| Crystal | Space group | Case | Theory | Remark | Result | experiment |
|---|---|---|---|---|---|---|
| Cs3KSe2 | P-4m2 | - | vdW-DF | - | E_form -1.31 eV per atom | - |
| NiInGe (nickel indium germanide) | F-43m | - | DFT (PBEsol) | - | E_form -0.16 eV per atom | - |
| Sc3HfTa2P6 (scandium hafnium tantalum phosphide) | C2/m | - | r²SCAN+rVV10+SOC | - | calculated energy gap 0.00 eV | - |
| Ti4WRu3 intermetallic | P4/mmm | - | MACE-MPA-0 (machine-learned potential) | without LO-TO splitting | highest-frequency Γ mode without LO–TO splitting 329 1/cm | - |
| Ir2InSn intermetallic | P4/mmm | - | DFT (PBEsol) | - | D(E) averaged from about 0.2 eV below to about 0.2 eV above EF 0.275 states/eV per atom; isotropic shear modulus μ (Hill approximation) 58.02 GPa; Young's modulus (Voigt–Reuss–Hill average) 158.6 GPa; C11 257.5 GPa; C12 165.0 GPa; C13 165.7 GPa | - |
| K2MoO2S2 | C2/c | - | r2SCAN meta-GGA | - | frequency of the lowest Γ-point optical mode (negative values denote imaginary frequencies) 42.49 1/cm | - |
| NaLuPoTe | R-3m | 2 + 2 superlattice | DFT (PBEsol) | - | total (electronic + ionic) dielectric constant 17.0 | - |
| Sr2GeS4 | P21/m | - | vdW-DF2 | - | calculated direct gap Eg,dir 1.919 eV | - |
| MoNi2 | Cmcm | - | DFT-LDA | - | E_form -0.11 eV per atom | - |
| Ba4Ag2AsP | P2/m | - | HSE06 hybrid DFT | - | calculated direct gap Eg,dir 1.218 eV | - |
| β-gallium(II) sulfide | P63/mmc | -2.25% uniaxial strain parallel to [0001] | DFT-LDA | - | calculated energy gap 1.08 eV | unstrained GaS (P63/mmc): band gap 2.5 eV |
| Cd4HgSeTe4 | I-4m2 | - | HSE06 hybrid DFT | - | E_form -0.56 eV per atom | - |